Simulation summary

Formula	Method	C-N separation at the saddle point for the dissociating bond [angstrom]	Magnitude of the imaginary vibrational wavenumber at the saddle point, slab kept rigid [1/cm]	net QTAIM charge on the adsorbate in the transition state [e]	Change in forward activation energy on including zero-point energy [eV]
CH3CH(CH3)NCCHNC(CH3)CH3* → CH3CH(CH3)NCCHN* + CH3CCH3* on Co/Si-terminated CoSi(100)	rev-vdW-DF2	2.13	198	-1.40	-0.10